Task: estimate the PBEsol ΔSCF on r2SCAN+rVV10 geometries result for a C atom (in C7H20NSi, which has no bond to the surface; bonded to 3 H and C; one of 2 alike) of reacted SiMe3(NEt2) (turned into C7H20NSi (with H from the slab, with no bond to the surface)) on SiO2 (amorphous, 4.1 surface OH per nm²) (coverage 0.69 × 10¹⁴ cm⁻²) (remark: not checked against measurements; one small patch, and a learned potential made the glass; the surface is metastable, as it has a lower form; other products may be lower).
Answer: core-level C 1s binding-energy shift (relative to C bonded to 3 H and C in gaseous SiMe3(NEt2)) 0.77 eV

Q: What does r2SCAN ΔSCF on r2SCAN+rVV10 geometries give for a C atom (bonded to 2 H, O and C) of intact adsorbed EtOH on clean m-HfO2(001) (coverage 0.95 × 10¹⁴ cm⁻²) (remark: not checked against measurements; the surface is metastable, as it has a lower form; at best metastable, as a reacted form is lower)?
A: The core-level C 1s binding-energy shift (relative to C bonded to 2 H, O and C in gaseous EtOH) is 0.25 eV, the initial-state part of the C 1s shift (relative to C bonded to 2 H, O and C in gaseous EtOH) is 1.59 eV and the final-state (screening) part of the C 1s shift (relative to C bonded to 2 H, O and C in gaseous EtOH) is -1.34 eV.

Task: estimate the r2SCAN ΔSCF on r2SCAN+rVV10 geometries result for a C atom (bonded to 3 H and C) of intact adsorbed acetic acid on Ru(0001), with a quarter layer of O in hcp hollows (2×2) (coverage 0.99 per nm²) (remark: not checked against measurements; the hole is probably overscreened in this small cell).
Answer: C 1s binding energy shift with respect to C bound to 3 H and another C in gaseous AcOH (adsorbate-free surface's work function added) -0.67 eV and screening contribution to the C 1s binding energy shift with respect to C bound to 3 H and C in gaseous AcOH (adsorbate-free surface work function added) -1.65 eV

Q: What does RPBE ΔSCF on r2SCAN+rVV10 geometries give for a C atom (in CH3O; bonded to 3 H and O) of the adsorbed product of the step MeOH → OMe* + H* (MeOH dissociates at a bond to H) on (110) surface of molybdenum with a 2×1 superstructure of oxygen in threefold hollows at half-monolayer coverage (coverage 0.89 × 10¹⁴ cm⁻²) (remark: not checked against measurements; the product may have lower forms)?
A: The core-level C 1s binding-energy shift (relative to C bonded to 3 H and O in gaseous MeOH, after adding the adsorbate-free surface's work function) is -1.58 eV.

Q: What does HSE06 ΔSCF on r2SCAN+rVV10 geometries give for a C atom (in C5H9O2; bonded to 2 C and O) of reacted acetylacetone (enol) (turned into C5H9O2 (with H from the slab, on Si)) on Si(100)-(2×1) with the dangling bond of every dimer atom saturated by one H (coverage 0.85 × 10¹⁴ cm⁻²) (remark: not checked against measurements; other products may be lower)?
A: The C 1s core-level shift relative to C bonded to O and 2 C in gas-phase Hacac (heavy-atom neighbors at 1.31, 1.38 and 1.49 Å) is -2.30 eV.

Task: estimate the r2SCAN ΔSCF result for a F–C defect pair (F_O–C_Al) in corundum (alumina) (charge 0, atom: C with 3 O at 1.49 to 1.52 Å and 1 Al at 2.11 Å, part of the defect) (remark: such values missed their lab check; less sure, as charge may have moved towards the hole).
Answer: C 1s core-level binding energy shift relative to substitutional C on the Al site in charge state +1 -4.32 eV and final-state contribution to the C 1s core-level shift relative to C on the Al site in charge state +1 -0.03 eV

Task: estimate the RPBE ΔSCF on r2SCAN+rVV10 geometries result for a C atom (bonded to H and 2 C, and to Ru of the surface; one of 2 alike) of intact adsorbed pyrrole on bare RuAl(110) surface (coverage 1.00 × 10¹⁴ cm⁻²) (remark: not checked against measurements).
Answer: core-level C 1s binding-energy shift (relative to C bonded to H and 2 C in gaseous pyrrole, after adding the adsorbate-free surface's work function) -1.08 eV

Task: estimate the PBEsol ΔSCF on r2SCAN+rVV10 geometries result for a C atom (in C2H5Zn; bonded to 2 H, C and Zn) of reacted ZnEt2 (split into C2H5Zn (on Co and Si) and C2H5 (on Si)) on clean CoSi2(111) with the surface stacking sequence Si/Co/Si (coverage 0.91 × 10¹⁴ cm⁻²) (remark: not checked against measurements; other products may be lower).
Answer: core-level C 1s binding-energy shift (relative to C bonded to 2 H, C and Zn in gaseous ZnEt2, after adding the adsorbate-free surface's work function) -1.63 eV